First-principles data

rVV10 predicts that Mo2S3Te3Zr (P3m1, trigonal) (remark: without LO-TO splitting) has a highest optical phonon frequency at Γ of 343 cm-1.
SevenNet-l3i5 (machine-learned potential) predicts that InGa3PSb2As (Pmm2) (-2% uniaxial strain along [001]) has a strain energy per atom of 1.695 meV atom⁻¹ and a σ_uniaxial (tensile > 0) of -0.981 GPa.
HSE gives Sr2Zn2O2SeTe (P3m1) (on the lattice of Ba2Zn2O2SeTe) a calculated Eg^dir of 1.688 eV.
HSE predicts that ordered Ga0.8Al0.2P (I-4, tetragonal) (remark: without LO-TO splitting) has a highest optical phonon frequency at Γ of 438 cm-1.
GGA-PBEsol gives Cu2MgSrZn2 (P-3m1, trigonal) a K0 of 59 GPa.
r²SCAN gives CsF3Li2 (Immm, orthorhombic) a ΔEf of -3.01 eV atom⁻¹.
PET-OMAD-S (machine-learned potential) predicts that ordered Sn0.6Ge0.4 (R3m, rhombohedral) has an average volume per atom of 29.8 Å3/atom.
BLYP predicts that AuGaSTe (Cc, monoclinic) has a mh* (harmonic average over directions) of 1.062 m0.
PET-OMat-S (machine-learned potential) gives Ba2Ge5Pd2Si (Amm2, orthorhombic) a transverse elastic wave velocity in the polycrystal of 2.214 km/s and an elastic Debye temperature θD of 262.4 K.
GGA-PBEsol predicts that AgBaGa2In (Imm2, orthorhombic) has a calculated band gap of 0.00 eV.
PBEsol+SOC predicts that Ca3EuSn8 (P-3m1) has a DOS near EF (about ±0.4 eV) of 0.494 states/eV per atom, a maximum site-projected spin moment of 6.580 μ_B, a largest absolute orbital contribution to an atom's magnetic moment of 0.213 μ_B and an alloy formation enthalpy from the P-3m1 parent compounds CaSn2 and EuSn2 of 3.089 meV atom⁻¹.
GGA-PBEsol gives Ta4CoSi (I422) (+1.6% uniaxial strain along [110], other dimensions held) a softest optical mode frequency at q = 0 (negative if unstable) of 88.58 cm-1.
r²SCAN gives BiNa2Te4Y (P2/m, monoclinic) ((100) biaxial strain, ε = -2%) a longest Na bond length in the first coordination shell of 3.245 Å and a relative change in the (100) interplanar spacing of 1.550 %.
BEEF-vdW gives InN4Sc2Y (P4mm, tetragonal) a ΔEf of -1.24 eV atom⁻¹.
r2SCAN+D3(BJ)-ATM gives GaOSc3 (Pmmm, orthorhombic) a ΔEf of -1.60 eV atom⁻¹.
PET-OMat-S (machine-learned potential) predicts that B2Cu2S3Se (C2, monoclinic) ((001) biaxial strain, ε = +2%) has a strain energy per atom of 6.943 meV atom⁻¹ and an average in-plane stress (σxx + σyy)/2 (tensile > 0) of 3.640 GPa.
r2SCAN+D3(BJ)-ATM gives F4LaLu3Te4 (Imm2, orthorhombic) a ΔEf of -2.77 eV atom⁻¹.
SevenNet-l3i5 (machine-learned potential) gives In4AlAs5 (Imm2) an elastic Debye temperature θD of 236.1 K.
GGA-PBEsol predicts that Na2S4SiZn (I-4, tetragonal) (lattice parameters set to Na2ZnSiSe4 values) has a softest optical mode frequency at q = 0 (negative if unstable) of 23.54 cm-1, an ε∞ (isotropic average) of 4.416, an isotropically averaged refractive index n(λ → ∞) of 2.101 and a birefringence (ne − no) of -0.015.
CAM-B3LYP predicts that AlHNNa (P63mc, hexagonal) has a calculated Eg^dir of 8.017 eV, an arithmetic mean of the Voigt and Reuss shear moduli of 64.73 GPa, a Hill Young's modulus EH of 157.1 GPa, an elastic tensor component C11 of 252.8 GPa, an elastic tensor component C12 of 74.79 GPa and an elastic tensor component C13 of 28.79 GPa.
GGA-PBEsol gives Cu2CdGeSe2Te2 (Fmm2) a ΔEf of -0.21 eV atom⁻¹.
HSE predicts that PbW5 (Cmmm, orthorhombic) has an average volume per atom of 16.7 Å3/atom.
r²SCAN predicts that ordered Cd0.5Hg0.5Se (P-4m2, tetragonal) (under an applied pressure of 8 GPa) has an average volume per atom of 25.9 Å3/atom.
GGA-PBEsol gives Mo2P3V (R32, rhombohedral) a ΔEf of -0.81 eV atom⁻¹.
vdW-DF-cx gives Ba4SbTe2I (I4/mmm) an electron effective mass m* of 0.29 m0.
GGA-PBEsol gives AlSiYZn2 (Imm2, orthorhombic) an average volume per atom of 17.2 Å3/atom.
GGA-PBEsol gives InS6Y3 (R3, rhombohedral) a mh* (harmonic average over directions) of 0.651 m0, an arithmetic mean of the Voigt and Reuss shear moduli of 22.97 GPa, a Hill Young's modulus EH of 62.60 GPa, an elastic tensor component C11 of 112.4 GPa and an elastic tensor component C12 of 70.06 GPa.
SevenNet-0 (machine-learned potential) predicts that CN4Ru4Ta (P3m1, trigonal) has a ΔEf of 0.16 eV atom⁻¹.
r²SCAN gives AsGaInSb (Pmm2, orthorhombic) (uniaxially strained by -3% along [100]) a longest Ga bond length in the first coordination shell of 2.643 Å and an average lateral strain of 0.737 %.
r²SCAN gives Ga2Li2S3Se (C2, monoclinic) (applied [001]–[010] shear of +6.75%) a total (electronic + ionic) dielectric constant of 7.6.
r²SCAN gives STi2 (P63/mmc, hexagonal) (lattice parameters set to Zr2S values) a DOS near EF (about ±0.2 eV) of 0.933 states/eV per atom, an isotropically averaged Drude plasma energy of 1.999 eV, an ab-plane unscreened plasma frequency of 1.892 eV, a Drude plasma energy ħω_p along the c axis of 2.197 eV, a mean ρ0 × λ over crystal directions of 28.20 10⁻¹⁶ Ω m² and a basal-plane ρλ of 30.20 10⁻¹⁶ Ω m².
GGA-PBEsol gives GaIn2LaO6 (R-3, rhombohedral) a calculated band gap of 2.57 eV.